Computed values

[r2SCAN meta-GGA] CSi (F-43m, cubic), positive Frank partial dislocation, Burgers vector 1/3⟨111⟩, line along ⟨110⟩, fault plane (111), lowest core structure found, dipole array with cores 15 Å apart (remark: not checked against measurements; the cell has little or no gap, so it may not be converged): most acute bond angle at the silicon core = 85 deg, max. bond angle, Si dislocation core = 136 deg
[HSE06 + Boltzmann transport with a constant mean free path] NiScSn (Pnma, orthorhombic), r2SCAN structure, axes b < a < c (remark: not checked against measurements): orbital MR (B ⊥ I, Bλ = 100 T nm, three-axis average) = 1.9 %, orbital MR (B ⊥ I, Bλ = 1000 T nm, three-axis average) = 38 %, three-axis-averaged longitudinal orbital magnetoresistance at Bλ = 100 T·nm = 1.1 %, three-axis-averaged longitudinal orbital magnetoresistance at Bλ = 1000 T·nm = 19 %
[LAK on r2SCAN geometries] bulk InAs (F-43m) in which 3.12% of the indium sites are occupied by magnesium (impurity density 5.6×10²⁰ cm⁻³), periodic array of neutral dopants, at the undoped r2SCAN+rVV10 lattice, no spin-orbit coupling (remark: not checked against measurements): depth of the Fermi level below the VBM (pristine host, same hole density, compensating jellium) = 0.175 eV
[CCSD(T)//PBE0-D3(BJ)] the gas-phase reaction Sc(OEt)3 + NH3 → Sc(NH2)(OEt)2 + EtOH (remark: not checked against measurements; the saddle lies below the separated products; the reactants first form a complex; the barrier from the reactants' complex may be much higher): single-step enthalpy barrier at 298 K from separated reactants = -33.3 kJ/mol
[HSE06-D3(BJ)//r2SCAN+rVV10] amorphous Al2O3 with 7.2 OH per nm², reaction PH3 → PH2* + H*, 1.11 nm² cell (remark: r2SCAN+rVV10 missed its lab check on barriers; includes a surface proton's move; one patch of a glass that a learned potential made; the slab has a lower form): Ea from the adsorbed state = 2.44 eV
[r2SCAN meta-GGA] B31 NiSi, Rh at the Ni position (Rh_Ni) (remark: not checked against measurements): relaxation volume = 5.0 Å³, formation energy sensitivity to equibiaxial tensile strain in the (001) plane, ∂E_form/∂ε = -32 meV/%, ∂E_form/∂ε for [100] uniaxial loading with free lateral relaxation, tensile strain positive = -27 meV/%
[PBE0-D3(BJ)] gaseous ScCl2(OSiMe3): permanent electric dipole moment = 3.10 D, HOMO level = -8.38 eV, calculated H-L gap = 5.85 eV, vibrational zero-point energy = 308.4 kJ/mol, standard molar entropy at 298 K = 501 J/(mol K), ω of the strongest IR band (harmonic) = 995 cm-1
[r2SCAN meta-GGA] polar orthorhombic (Pca21) HfO2 with Sc on 6.25% of the cation sites and F on 3.12% of the anion sites, stress-free, one quasi-random Hf30Sc2O62F2 cell: one third of the trace of the static dielectric tensor at fixed strain = 21.1, static dielectric constant for E ∥ a (long axis), clamped cell = 18.8, ε22^S (static) = 22.6, ε33^S (static, polar axis c) = 22.0